Simulation summary

[r2SCAN+rVV10] orthorhombic Sr3P4 (space group Fdd2): averaged Sr self-IFC = 82 N/m, averaged P self-IFC = 119 N/m
[r2SCAN meta-GGA] delafossite CuGaO2 (space group R-3m): Froehlich coupling parameter of the electron polaron = 0.790, e⁻ polaron binding energy = 56 meV, effective mass of the electron polaron = 0.57 m_e, averaged LO-phonon energy E_LO = 71 meV
[r2SCAN+rVV10] orthorhombic CdSnSbP (space group I2_12_12_1), T/K = 600: frequency at 50% cumulative lattice thermal conductivity for 100 nm grains = 35 cm^-1, frequency at 90% cumulative lattice thermal conductivity for 100 nm grains = 97 cm^-1
[HSE06 + SOC] ScAlO3 (space group P21/m), holes: Seebeck coefficient at 300 K and a carrier concentration of 1e+18 cm⁻³ = 749 μV K⁻¹, Seebeck coefficient at 300 K and a carrier concentration of 1e+19 cm⁻³ = 550 μV K⁻¹, Seebeck coefficient at 300 K and a carrier concentration of 1e+20 cm⁻³ = 354 μV K⁻¹, Seebeck coefficient at 300 K and a carrier concentration of 1e+21 cm⁻³ = 167 μV K⁻¹